Computed values

Formula; Space group; Method; Formation energy per atom [eV per atom]; observed
NiYSi3; Cmmm; r2SCAN meta-GGA; -0.71; -
SnK2As2O6; R-3m; HSE06 hybrid DFT; -1.57; -
PtBa5Na3; I4mm; r2SCAN meta-GGA; -0.25; -
GaAu; Pnma; r2SCAN meta-GGA; -0.22; -
VLaGe3; P6_3/mmc; r2SCAN meta-GGA; -0.64; -
triclinic WCuO4; P-1; r2SCAN meta-GGA; -1.80; formation enthalpy -1105 kJ/mol, or -1.9088 eV/atom (298 K)
Rh7Sc4Ge6; Im-3m; r2SCAN meta-GGA; -0.98; -
delafossite LuAgO2; R-3m; r²SCAN+rVV10; -2.50; -
SnGeSi2H2; P3m1; r²SCAN+rVV10; 0.12; -
ULi4O5; I4/m; HSE06 hybrid DFT; -2.65; formation enthalpy -2639.4 kJ/mol (298.15 K, solution calorimetry)
K2NaS3C3N3; R3; r2SCAN meta-GGA; -0.47; -
Sn2BO3Br; P321; r²SCAN+rVV10; -1.72; -
InMgYTe3; R3m; DFT (PBE); -0.94; -
CaPO3F; P6_3mc; r2SCAN meta-GGA; -3.06; -
Ni2BaP2; I4/mmm; r2SCAN meta-GGA; -0.88; -
Bi2Hg2Ba; P-3m1; r²SCAN+rVV10; -0.40; -